Calculated properties

Within rev-vdW-DF2//r2SCAN+rVV10, the reaction Ge2H6(g) + Cl* → GeH3* + GeH3Cl(g) (exchange with a surface group; the two bonds swap partners) at a surface Ge atom on Cl/Ge(001)-(2×1) (periodic surface cell, 2.56 nm²) (remark: not checked against measurements) is found to have an E<sub>ads</sub> before reaction (negative = bound) of -0.22 eV, an energy change on going from the separated reactants to the separated products of -0.35 eV, an energy change from separated reactants to products still adsorbed on the surface of -0.44 eV and an energy needed to release the adsorbed product into the gas phase of 0.10 eV.

Within HSE06-D3(BJ)//r2SCAN+rVV10 with a CCSD(T) cluster correction, the etch step (*O)2SiCl2 + HCl(g) → (*O)SiCl3 + *OH (HCl breaking the Si-O back bond; once the site has reacted with 1 HCl) on α-cristobalite SiO2(101) with 4.9 Cl per nm² (1.63 nm² cell) (remark: not checked against measurements) is found to have an adsorption energy E<sub>ads</sub> before reaction (negative = exothermic) of -0.13 eV and a reaction energy ΔE<sub>r</sub> (product relative to isolated reactants) of 1.05 eV.

Within rev-vdW-DF2//r2SCAN+rVV10, the reaction N-H* + MnCp2 → N-Mn(C5H5)* + CpH (first ligand exchange) on β-phase Si<sub>3</sub>N<sub>4</sub>(0001) with surface group densities of 6.0 nm⁻² (NH<sub>2</sub>) and 6.0 nm⁻² (NH) (periodic surface cell, 1.50 nm²) (remark: not checked against measurements; a bond of the adsorbed molecule has already changed) is found to have an E<sub>ads</sub> before reaction (negative = bound) of -0.68 eV.

The reaction PCl3(g) → PCl2* + Cl* (dissociative adsorption) at the two atoms of one dimer (bare Si and bare Si) on Si(001) 2x1 (rest of the surface covered with H) (slab area 2.36 nm² per cell) was studied in RPBE//r2SCAN+rVV10 (remark: not checked against measurements), where its adsorption energy E<sub>ads</sub> of the reactant (negative = exothermic) equals 0.00 eV and its ΔE<sub>rxn</sub> (separated reactants → product) equals -2.09 eV.

The etch step (*GeCl)(*Si)2SiCl + HCl(g) → (*GeCl)(*Si)SiCl2 + *SiH (HCl breaking the Si-Si back bond) on (2×1)-reconstructed Si<sub>0.5</sub>Ge<sub>0.5</sub>(100) surface with each dimer atom terminated by one chlorine atom (target Si bound before the step to Cl at 2.05 Å, Ge at 2.47 Å and two Si neighbours at 2.34 and 2.36 Å, 2.36 Å bond severed, in-plane cell area 1.22 nm²) was studied in RPBE//r2SCAN+rVV10 (remark: not checked against measurements; one random arrangement of the alloy), where its adsorption energy E<sub>ads</sub> before reaction (negative = exothermic) equals 0.06 eV and its reaction energy ΔE<sub>r</sub> (product relative to isolated reactants) equals 0.72 eV.